First-principles data

Ca$_{4}$AgIn$_{3}$ in P4/mmm, no. 123 by DFT (r2SCAN) -> plasma frequency ω$_{p}$ 5.52 eV, root-mean-square Fermi velocity 8.21 ×10⁵ m/s, ρ$_{0λ}$ product 14.0 ×10⁻¹⁶ Ω m², min. plasma freq. 4.96 eV, highest plasma frequency ω$_{p}$ in any direction 5.78 eV, ρλ product along the best axis 13.1 ×10⁻¹⁶ Ω m²
GdY$_{3}$O$_{6}$ in C2, no. 5 by DFT (r2SCAN) -> effective mass of electrons along the crystallographic b axis 0.62 mₑ, electron effective mass perpendicular to that direction 0.63 mₑ
Ba$_{2}$P$_{2}$O$_{7}$ in P1, no. 1 by DFT (r2SCAN) -> hole mass 11° off the a-axis 5.7 mₑ, m$_{h}$* (12° from b) 11 mₑ
SrRh6Si4 in P-6m2 by DFT (r2SCAN) -> formation energy from the elements -0.92 eV atom⁻¹
Rh2DyGe2 in I4/mmm, No. 139 by DFT (r2SCAN) -> bulk modulus B$_{0}$ 148 GPa
Au$_{7}$In$_{2}$Ge$_{2}$ in C2/m, no. 12 by DFT (r2SCAN) -> interband ε$_{2}$ at 3 eV 9.8, interband ε$_{2}$ at 5 eV 5.0
Ba2Ir3Al9 in C2/c by DFT (r2SCAN) -> plasma frequency ω$_{p}$ 2.73 eV, root-mean-square Fermi velocity 3.97 ×10⁵ m/s, ρ$_{0λ}$ product 28.4 ×10⁻¹⁶ Ω m², min. plasma freq. 1.39 eV, highest plasma frequency ω$_{p}$ in any direction 3.21 eV, ρλ product along the best axis 20.9 ×10⁻¹⁶ Ω m²
RbAl(SO4)2 in C2/m by DFT (r2SCAN) -> formation energy from the elements -2.06 eV atom⁻¹